intermetallic NiPt$_5$Cu$_6$ (space group Immm)
functional: r2SCAN
shortest Pt–Cu distance: 2.55 Å
shortest Ni–Cu distance: 2.61 Å

MgRh2PdC (space group P4/mmm)
functional: r2SCAN
shortest Rh–C distance: 2.01 Å
shortest Pd–C distance: 2.08 Å
shortest Mg–Pd distance: 2.84 Å

barium bismuth ruthenium oxide BaBiRuO$_6$ (space group P312)
functional: r2SCAN
shortest Ru–O distance: 1.95 Å
shortest Bi–O distance: 2.13 Å
shortest Ba–O distance: 2.70 Å

titanium niobium boride TiNbB$_4$ (space group P6/mmm)
functional: r2SCAN
smallest boron–boron separation d$_{min}$: 1.77 Å
shortest Ti–B distance: 2.37 Å
shortest Nb–B distance: 2.45 Å

intermetallic LaCoZn$_2$Ga (space group P4/mmm)
functional: r2SCAN
shortest Co–Ga distance: 2.26 Å
shortest Co–Zn distance: 2.30 Å
shortest La–Zn distance: 3.23 Å

intermetallic MgMnRh$_4$Al$_2$ (space group P4/mmm)
functional: r2SCAN
shortest Mn–Rh distance: 2.60 Å
shortest Rh–Al distance: 2.60 Å
shortest Mg–Rh distance: 2.62 Å

AgZn2GaS4 (space group I-42m)
functional: r2SCAN
shortest Ga–S distance: 2.28 Å
shortest Zn–S distance: 2.35 Å
shortest Ag–S distance: 2.52 Å

lanthanum iron fluoride LaFeF$_6$ (space group Fm$\bar{3}$m)
functional: r2SCAN+U
shortest Fe–F distance: 1.94 Å
shortest La–F distance: 2.33 Å